When intermetallic Sc3CoAg2 (Cmmm, orthorhombic) is calculated with MVS, the mean density of states in a window of roughly ±0.4 eV centred on EF is 0.726 states/eV per atom. We ran DFT (r2SCAN) on manganese cobalt ruthenium germanide (Mn3CoRuGe3) (P6322, hexagonal) and found that its mean density of states in a window of roughly ±0.4 eV centred on EF is 0.634 states/eV per atom, its spin polarization around the Fermi energy is -45.96 % and its highest spin moment of any atom is 3.519 Bohr magnetons. When intermetallic Mg12Ag2AlGa (Cmmm, orthorhombic) is calculated with DFT-PBEsol, the mean density of states in a window of roughly ±0.4 eV centred on EF is 0.381 states/eV per atom. When SnTiSe4 (P-42c) (at 1.5 GPa) is calculated with DFT (r2SCAN), the mean density of states in a window of roughly ±0.4 eV centred on EF is 0.168 states/eV per atom.